Calculated properties

spin-polarized r2SCAN+rVV10 on geometries relaxed without spin gives a shorted capacitor of polar (Pca21) Hf0.5Zr0.5O2 (001) on Ti-ended TiN(111) and under Ta-ended TaN(111) (8 cation planes thick, ordered alloy, rock-salt TiN and rock-salt TaN strained to fit the film, abrupt single-domain model, polarization counted from cubic fluorite, at the top electrode) (remark: the same calculation in r2SCAN+rVV10 missed its lab check; an electrode reconstructed; includes any change in the interface's bonding) a change in the electron barrier on polarization switching (pointing away from the electrode minus toward it) of -0.81 eV. PBEsol with a finer k-mesh on r2SCAN+rVV10 geometries gives a polar Pca2_1 Hf₀.₅Zr₀.₅O₂(001) slab between the N faces of two TiN(111) electrodes shorted together (8 cation planes thick, ordered alloy, rock-salt TiN strained to fit the film, abrupt single-domain model, polarization counted from cubic fluorite, with 1 O added for each outermost cation at its top interface, at the bottom electrode) (remark: the same calculation in r2SCAN+rVV10 missed its lab check; an electrode reconstructed; sensitive to spin; includes any change in the interface's bonding) a change in the electron barrier on polarization switching (pointing away from the electrode minus toward it) of -2.08 eV. LDA on r2SCAN+rVV10 geometries predicts that polar o-phase (Pca21) Hf₀.₅Zr₀.₅O₂(001) with TaC(110) top and bottom contacts shorted together (8 cation planes thick, ordered alloy, rock-salt TaC strained to fit the film, abrupt single-domain model, polarization counted from cubic fluorite) (remark: the same calculation in r2SCAN+rVV10 missed its lab check; includes any change in the interface's bonding) has a change in the electron barrier on polarization switching (pointing away from the electrode minus toward it) of 1.13 eV. TASK on r2SCAN+rVV10 geometries gives a shorted capacitor of wurtzite Al0.67Sc0.33N (0001) on Pt(111) and under Zr-ended ZrN(111) (8 cation planes thick, ordered alloy with zigzag chains of the rarer cation, fcc Pt and rock-salt ZrN strained to fit the film, abrupt single-domain model, at the top electrode) (remark: the same calculation in r2SCAN+rVV10 missed its lab check; includes any change in the interface's bonding) a change in the electron barrier on polarization switching (pointing away from the electrode minus toward it) of 0.58 eV. PBEsol with a finer k-mesh on r2SCAN+rVV10 geometries predicts that an MFM capacitor at V = 0 (film: Pca21 Hf₀.₅Zr₀.₅O₂ (001), both electrodes: Mo (110)) (8 cation planes thick, ordered alloy, bcc Mo strained to fit the film, abrupt single-domain model, polarization counted from cubic fluorite, with 1/6 O added for each outermost cation at its top interface, at the bottom electrode) (remark: the same calculation in r2SCAN+rVV10 missed its lab check; includes any change in the interface's bonding) has a change in the electron barrier on polarization switching (pointing away from the electrode minus toward it) of -0.02 eV. TASK on r2SCAN+rVV10 geometries predicts that a polar Pca2_1 HfO₂(001) slab between the W faces of two WN(0001) electrodes shorted together (8 cation planes thick, NiAs-type WN strained to fit the film, abrupt single-domain model, polarization counted from cubic fluorite) (remark: the same calculation in r2SCAN+rVV10 missed its lab check; the electrode is strained by up to 6.7%; includes any change in the interface's bonding) has a change in the electron barrier on polarization switching (pointing away from the electrode minus toward it) of -0.56 eV. PBEsol on r2SCAN+rVV10 geometries gives a shorted capacitor of wurtzite ZnO (0001) between Zr-ended ZrN(111) electrodes (8 cation planes thick, rock-salt ZrN strained to fit the film, single domain) (remark: the same calculation in r2SCAN+rVV10 missed its lab check; an interface reacted; sensitive to the k-mesh; a band edge is near the Fermi level in r2SCAN+rVV10, so carriers may spill into the film; includes any change in the interface's bonding) a change in the electron barrier on polarization switching (pointing away from the electrode minus toward it) of 0.03 eV. PBEsol on r2SCAN+rVV10 geometries predicts that an MFM capacitor at V = 0 (film: Pca21 Hf₀.₅Zr₀.₅O₂ (111), both electrodes: Ru (0001)) (6 cation planes thick, ordered alloy, hcp Ru strained to fit the film, abrupt single-domain model, polarization counted from cubic fluorite, with V in place of all the outermost cations and 1/2 O added for each outermost cation at its top interface, at the top electrode) (remark: the same calculation in r2SCAN+rVV10 missed its lab check; sensitive to spin; includes any change in the interface's bonding) has a change in the electron barrier on polarization switching (pointing away from the electrode minus toward it) of -0.54 eV.